intermetallic Fe$_2$Al (space group P$\bar{3}$m1), (0001)-oriented surface, thickness t = 5.1 Å by DFT-LDA (remark: doubtful) -> near-Fermi-level density of states (DOS, window half-width ≈ 0.2 eV) 0.931 states/eV per atom, maximum atom-resolved spin moment 0.000 Bohr magnetons
ordered Hf$_{0.5}$Zr$_{1.5}$N (space group Amm2), (010)-oriented surface, thickness t = 11.4 Å by DFT-LDA -> near-Fermi-level density of states (DOS, window half-width ≈ 0.2 eV) 0.724 states/eV per atom